Simulation summary

crystal, symmetry, method, theoretical density [g/cc], ΔE vs. competing phases [meV/atom], cohesive energy [eV atom⁻¹], DOS at the Fermi level [per eV per atom]
TiNb2C3, C2/m, r²SCAN, 6.85, -2, 7.50, 0.31